trigonal Th4Si3Cl2 in P-3m1; r2SCAN+rVV10; depth of the highest occupied state below the vacuum level in an isolated layer: 3.53 eV; vacuum level offset ΔE_vac between the two sides of an isolated layer: 0.00 eV; computed ΔEg (free-standing 1L − bulk): 0.00 eV; total magnetic moment per area of an isolated single layer: 0 μB per nm²
rhombohedral La2TeI2 in R-3m; optB86b-vdW; depth of the highest occupied state below the vacuum level in an isolated layer: 3.93 eV; vacuum level offset ΔE_vac between the two sides of an isolated layer: 0.00 eV; computed ΔEg (free-standing 1L − bulk): 0.00 eV; total magnetic moment per area of an isolated single layer: 0 μB per nm²; exfoliation energy (E_exf): 15.7 meV/Å²
rhombohedral ZnInGaS4 in R3m; r2SCAN+rVV10; depth of the highest occupied state below the vacuum level in an isolated layer: 5.38 eV; vacuum level offset ΔE_vac between the two sides of an isolated layer: 2.68 eV; computed ΔEg (free-standing 1L − bulk): -0.32 eV; total magnetic moment per area of an isolated single layer: 0 μB per nm²; exfoliation energy (E_exf): 36.7 meV/Å²
monoclinic molybdenum(VI) oxide in Pm, orbitals: Mo O; r2SCAN+rVV10; depth of the highest occupied state below the vacuum level in an isolated layer: 7.83 eV; vacuum level offset ΔE_vac between the two sides of an isolated layer: 1.77 eV; computed ΔEg (free-standing 1L − bulk): 0.00 eV; total magnetic moment per area of an isolated single layer: 0 μB per nm²; exfoliation energy (E_exf): 33.7 meV/Å²
Ba2N in R-3m; vdW-DF3-opt2; depth of the highest occupied state below the vacuum level in an isolated layer: 3.09 eV; vacuum level offset ΔE_vac between the two sides of an isolated layer: 0.00 eV; computed ΔEg (free-standing 1L − bulk): 0.00 eV; total magnetic moment per area of an isolated single layer: 0 μB per nm²; exfoliation energy (E_exf): 41.6 meV/Å²